Calculated properties

According to r²SCAN, PbZn3S2Te2 in No. 160 (using the CdZn3S2Te2 cell parameters) has an average nearest-neighbor distance of 2.463 Å and a Pb-site bond length averaged over the 4 nearest neighbours of 3.000 Å.

At the LDA level, Nb4Cu in No. 69 shows a density of electronic states g(E) within roughly 0.2 eV on either side of the Fermi level of 0.907 states/eV per atom.

At the PBEsol level, AgSc2AsSe2 in I-4m2 (+3% uniaxial strain along [100], other dimensions held) shows an εs of 11.

At the r²SCAN level, TaTiW2 in No. 44 shows a density of electronic states g(E) within roughly 0.2 eV on either side of the Fermi level of 0.865 states/eV per atom, a mean carrier speed at the Fermi energy of 4.308 10⁵ m/s, a Drude ħω_p (rms average over x, y and z) of 5.683 eV and a product of resistivity and electron mean free path, averaged over directions of 7.978 10⁻¹⁶ Ω m².

According to PET-OMat-S+D3(BJ) (machine-learned potential), RbLiS in No. 187 has a direction-averaged lattice contribution to the thermal conductivity at 300 K of 3.350 W m⁻¹ K⁻¹, a basal-plane (⊥ c) lattice thermal conductivity at T = 300 K of 3.817 W m⁻¹ K⁻¹, a lattice thermal conductivity κL along c at 300 K of 2.417 W m⁻¹ K⁻¹ and an average lattice thermal conductivity of the isotopically pure crystal at 300 K of 3.434 W m⁻¹ K⁻¹.

According to PBEsol, ZrOsGa in No. 189 has an elastic stiffness c33 of 271.9 GPa, an elastic stiffness c44 of 144.1 GPa, a VRH Poisson's ratio of 0.270, a speed of sound (longitudinal, polycrystalline) of 5.419 km s⁻¹, a vt (polycrystal) of 3.042 km s⁻¹ and a Debye temperature from elastic constants of 398.6 K.

At the MACE-MPA-0 (machine-learned potential) level, Ca2HfZrSb4 in No. 10 shows a formation enthalpy of -0.8 eV per atom.

At the PBEsol level, RuPb2 in No. 140 (external pressure of 4.5 GPa) shows a mean atomic volume of 20 A^3/atom.

At the r²SCAN level, CsAgAsCl6 in No. 5 (remark: doubtful: the average over energy may be far from the value at the Fermi level itself, and can even change the other way) shows a density of electronic states g(E) within roughly 0.2 eV on either side of the Fermi level of 0.580 states/eV per atom.

According to HSE06, Li2CdSiSe4 in No. 82 has a calculated bandgap of 3.4 eV.

According to PBEsol, NaLaTiO4 in P4/nmm has an εs of 27.

At the r²SCAN level, Ca4Po3Te in No. 221 (+3.6% equibiaxial strain in (001)) shows a D_calc of 5.216 g cm⁻³, an average nearest-neighbor distance of 3.212 Å, a shortest Ca–neighbor distance in the first coordination shell of 3.212 Å, a maximum distance from Ca to its first-shell neighbors of 3.367 Å and an out-of-plane strain normal to (001) of -1.158 %.

At the r²SCAN level, GaB2NP2 in No. 156 (remark: without LO-TO splitting) shows a highest Γ-point phonon frequency of 907 cm^-1.

According to PBEsol, CoNiZn2 in No. 123 has a density of electronic states g(E) within roughly 0.2 eV on either side of the Fermi level of 0.627 states/eV per atom, a mean carrier speed at the Fermi energy of 2.964 10⁵ m/s, a VRH shear modulus G of 76.25 GPa, a modulus of elasticity (Hill average) of 200.6 GPa, an elastic stiffness c11 of 321.8 GPa and an elastic stiffness c12 of 60.34 GPa.

At the BEEF-vdW level, B20 RuGe in P213 (+2% uniaxial strain along [111]) shows an E_strained − E_unstrained of 4.589 meV per atom and a uniaxial stress (+ tensile, − compressive) of 5.074 GPa.

According to r²SCAN, Sr2RuInO6 in Fm-3m (on the lattice of Sr2RuAlO6) has a highest spin moment of any atom of 1.694 Bohr magnetons.